Ni4AcB (P6/mmm, #191) | r²SCAN | formation energy: -0.3 eV/atom